## molybdenum (Mo) (Im-3m, cubic), substitutional Pt on the Mo site at the 1/2⟨111⟩ edge dislocation, slip vector 1/2⟨111⟩ on (110), line sense along ⟨112⟩, one defect per 7.7 Å of dislocation length
RPBE on PBEsol geometries results
remark: the same calculation in r2SCAN missed its lab check in other metals
segregation energy to the dislocation, sign chosen so that positive means attraction: 1.00 eV

## the gas-phase protolysis RhCl(CO)2 + HI → RhI(CO)2 + HCl
collision theory for hard spheres 5 Å across results
remark: not checked against measurements; no saddle was found, and the real rate may be far lower
upper bound on log10(k∞/cm³ molecule⁻¹ s⁻¹) at 100 °C: -9.6
upper bound on log10(k∞/cm³ molecule⁻¹ s⁻¹) at 200 °C: -9.5
upper bound on log10(k∞/cm³ molecule⁻¹ s⁻¹) at 300 °C: -9.5
upper bound on log10(k∞/cm³ molecule⁻¹ s⁻¹) at 400 °C: -9.5

## supported Ni_5 cluster on a single layer of MoS₂, lowest total energy among the structures sampled, no cluster-surface reaction
r2SCAN+rVV10 results
remark: this method missed its lab check
Eb = [n E_adatom/slab − E_cluster/slab − (n − 1) E_slab]/n: 0.12 eV
energy cost of splitting off one atom as an isolated adatom: 0.22 eV
ΔE per atom relative to bulk metal: 1.45 eV
mean adsorption energy per atom relative to free atoms (positive = exothermic): 3.39 eV
fragmentation energy into adsorbed clusters of 3 and 2 atoms: 0.29 eV

## monoclinic (P21/c) ZrO2 with Ce on 6.25% of the cation sites, clamped to the polar phase's (001) plane at +2% biaxial strain, in its own lowest orientation, one quasi-random Zr30Ce2O64 cell
r2SCAN+rVV10 results
ρ: 5.861 g/cc
effective polar phonon frequency ω_eff: 341 cm-1

## ZnInGaO4 (R3m), Si on Zn's site, ordered model, charge +2
DFT-r2SCAN results
Si–O interatomic distance (3 closest O neighbours): 1.67 Å
Si–O stretching force constant for the 3 nearest O neighbors: 18.2 eV/Å²
interatomic distance r(Si–O) to the 4th closest O atom: 1.67 Å
spring constant along the line from silicon to the 4th closest oxygen atom: 16.9 eV/Å²
interatomic distance r(Si–O) to the 5th closest O atom: 2.67 Å
spring constant along the line from silicon to the 5th closest oxygen atom: -2.0 eV/Å²

## hydroxylated α-Al₂O₃(0001) (15.3 bridging OH/nm²), Al atom (in C4H10Al; bonded to 2 C, and to 2 O of the surface) of the adsorbed product of the step O-H* + AlEt3 → O-AlEt2* + C2H6, areal coverage of 0.73 per square nanometer
r2SCAN ΔSCF on r2SCAN+rVV10 geometries results
remark: its lab check passed, but had no case like this; the product may have lower forms
aluminum 2p3/2 core-electron binding energy shift (ΔCEBE) from the same level in the substrate: -0.48 eV
Al 2p3/2 initial-state shift vs. the substrate line: -0.56 eV
final-state (screening) contribution to the Al 2p3/2 binding energy shift from the substrate line: 0.08 eV

## single gas-phase pair of neutral Ni and Sr atoms, screened-to-unscreened ratio of the internuclear potential, for the lowest state found
scalar-relativistic r2SCAN results
remark: not checked against measurements
screening function at an interatomic distance of 0.6 Å: 0.0375
screening function at an interatomic distance of 0.7 Å: 0.0246
screening function at an interatomic distance of 0.8 Å: 0.0157
screening function at an interatomic distance of 0.9 Å: 0.0102
screening function at an interatomic distance of 1 Å: 0.00678
screening function at an interatomic distance of 1.1 Å: 0.00454

## gaseous C2F5CH=CH2, name: 3,3,4,4,4-pentafluoro-1-butene
ωB97M-V//ωB97X-D3(BJ) results
remark: not checked against measurements; the ion is at best metastable; a dipole-bound anion wouldn't show in this basis
adiabatic electron affinity (anion strongly elongated): -0.18 eV

## hafnium oxide (HfO₂) (Pca2₁, orthorhombic), Oᵢ, charge +1, spin 1/2, about C1 symmetry, nucleus: O with 3 Hf at 2.04 to 2.17 Å, 2.43 Å from the atom with the most spin
DD-PBE0 on HSE06 geometries results
remark: this charge is never the stable one; the electron may be partly the host's own
a_iso(¹⁷O): -5.25 MHz
¹⁷O axial hyperfine parameter b with A∥ = a + 2b: -8.68 MHz
electric quadrupole interaction constant eQV_zz/h of O-17: 1.36 MHz
∫(ρ↑ − ρ↓) dV over the atom's Voronoi cell: 0.049 electrons

## aqueous conversion of C3H3O4⁻ (singlet, closed by a hydrogen bond from an acidic OH to another of its oxygens, protonated at carboxyl O) to C3H3O4⁻ (singlet, protonated at carboxyl O), ligand, in any protonation state: malonate
LC-ωPBE-D3(BJ)/SMD//B3LYP-D4 with no outer waters results
remark: not checked against measurements
standard Gibbs energy change (ΔG°, 25 °C): 27.3 kJ mol⁻¹

## Si(111) with one H bonded to every outermost Si atom, etch step (*Si)GeHF2 + H2O(g) → *SiH + GeHF2(OH)(g) (H2O breaking the last Ge-Si back bond), 1.15 nm² supercell
rev-vdW-DF2//r2SCAN+rVV10 results
remark: not checked against measurements
initial-state adsorption energy E_ads (negative values indicate binding): -0.22 eV
net reaction energy including product desorption, relative to the separated reactants: 0.21 eV
final-state energy before desorption, relative to the separated reactants: 0.03 eV
energy change on desorption of the gaseous product: 0.17 eV

## the 180° domain wall on (10-10) in wurtzite AlN, the zigzag inversion boundary IDB*, at +5% biaxial strain across the polar axis
DFT-PBEsol results
remark: not checked against measurements
domain wall energy per unit area: 187.7 mJ/m²
activation energy per unit area for moving the entire domain wall one step: 256.4 mJ/m²
polarization difference across the domain wall: 216.4 μC/cm²

## a parallel bilayer of H-MoTe2 in AbA BcB stacking, under a vertical pressure of 1 GPa, sites lettered from the bottom, anions in capitals
rev-vdW-DF2 results
remark: not checked against measurements
VBM relative to the vacuum level above: -4.978 eV
conduction-band minimum (CBM) measured from the upper-surface vacuum level: -4.088 eV

## wurtzite-structure AlN containing 25 at.% magnesium and 25 at.% zirconium relative to total cations, zero external stress, random alloy modelled by one Al₂₄Mg₁₂Zr₁₂N₄₈ SQS
DFT-HSE06 results
piezoelectrically stiffened longitudinal sound velocity along the c axis: 7.76 km/s

## B2 CuSc
RPBE results
remark: not checked against measurements
electron-phonon coupling constant λ: 0.358
electron–phonon transport coupling parameter: 0.431
logarithmically averaged phonon energy ħω_log: 12.6 meV

## ring opening of cyclic C6* to a C6* chain on the Ru(10-15) surface, chain-C6: a chain of bare carbon atoms, ring-C6: a ring of bare carbon atoms
harmonic transition-state theory on RPBE//rev-vdW-DF2 results
log10 kf(200 °C) in s⁻¹: 9.5
log10 kf(300 °C) in s⁻¹: 10.2
log10 kf(400 °C) in s⁻¹: 10.7
log10 of the reverse rate coefficient in s⁻¹ at 300 °C: -3.2

## gas-phase reaction Si(hmds)(OMe)3 → Si(OMe)3 + hmds, hmds: bis(trimethylsilyl)amido
PBE0-D3(BJ) results
remark: not checked against measurements
bond dissociation enthalpy, ΔH_298: 486.9 kJ mol⁻¹
ΔrS(298 K, 1 bar): 236 J/(mol K)

## self-trapped holes (a peroxide at charge +2) in amorphous Ga-Zn oxide (Ga:Zn = 2:1), on atoms within a few Å of an O site at the top of the valence band, originally bonded to Ga at 1.86 Å, Zn at 1.88 Å, Zn at 2.00 Å, Fermi level at the conduction band minimum, against the perfect film
DFT-HSE06 results
remark: a learned potential made the glass; not checked against measurements, and a related check on crystals missed; one site in one model; includes a lasting rearrangement of the glass
defect formation energy E^f[X^q] for q = +2: 4.72 eV

## o-ZrO₂:Ge (Pca2₁, 12.5% of cations) with the dopants filling successive neighbouring cation planes stacked along [100], zero stress, Zr₂₈Ge₄O₆₄ supercell, single domain, axis 1 ∥ long axis, axis 3 ∥ P (fluorite reference)
DFT-r2SCAN results
remark: not checked against measurements
C11: 313 GPa
C22: 363 GPa
C33: 369 GPa
C23: 131 GPa
C13: 98 GPa
C12: 130 GPa

## SiO₂ (amorphous, densified), one HF molecule, energetically preferred site in one glass model, centered 2.82 Å from the nearest atom of the unperturbed network, closest approach H–O at 1.80 Å
PBE0-D3(BJ) on r2SCAN+rVV10 geometries results
remark: not checked against measurements; the glass is a bond-switching model
E_sol (vs. free gas, < 0 if bound): -0.41 eV

## gas-phase EI fragmentation pathway Cu(NH₂)₂ + e⁻ → [Cu(NH₂)]⁺ + NH₂ + 2e⁻
B2GP-PLYP-D3(BJ)//ωB97X-D3(BJ) results
remark: not checked against measurements; the double hybrid and the other functionals disagree
0 K thermochemical limit for the reaction: 9.86 eV

## single molybdenum adatom on Co(0001) whose surface layer is a quarter Pb
r2SCAN+rVV10 results
remark: not checked against measurements; the adatom is metastable, as it's lower once it enters or rearranges the surface; the added element's arrangement is assumed
Ea for hopping along the fast-diffusion direction: 0.965 eV
exchange diffusion barrier with a surface atom: 1.183 eV

## B_Ir substitutional defect in the outermost plane of the stepped Ir(211) facet, B moves off-site on relaxation
RPBE on rescaled rev-vdW-DF2 geometries results
remark: the same calculation in rev-vdW-DF2 missed its lab check on pure metals
reaction energy of B-for-Ir substitution by BH₃ gas, with 3/2 H₂(g) and solid Ir as by-products: -1.22 eV
segregation energy E_seg with respect to the same type of site at a depth of 4.6 Å (negative if this site is favoured): -1.89 eV

## Pb₃Sr₂ (P4/mbm, tetragonal), relaxed using the r2SCAN functional
LAK + Boltzmann transport with a constant mean free path results
remark: not checked against measurements
[ρ(B) − ρ(0)]/ρ(0) (orbital, B ⊥ J, mean of three axes, Bλ = 100 T nm): 2.4 %
[ρ(B) − ρ(0)]/ρ(0) (orbital, B ⊥ J, mean of three axes, Bλ = 1000 T nm): 42 %
orbital magnetoresistance with field parallel to current (average of three axes, B times mean free path = 100 T nm): 1.1 %
orbital magnetoresistance with field parallel to current (average of three axes, B times mean free path = 1000 T nm): 15 %